Computed values

HSE06-D3(BJ) predicts that the band of the O-H stretch of OH bonded to Hf and O (one mode per cell) at the reacting site after the step O-HfCl3* + H2O2 → O-HfCl2(OOH)* + HCl (earlier: HfCl4 binds at O-H and loses Cl as HCl) on (101)-oriented alpha-cristobalite SiO₂ with 4.9 Q3 Si-OH surface sites per nm² (1.6 nm² surface cell) (remark: such values missed their lab check in r2SCAN+rVV10; the product may have lower forms) has a harmonic vibrational wavenumber ν̃ of 3720 1/cm.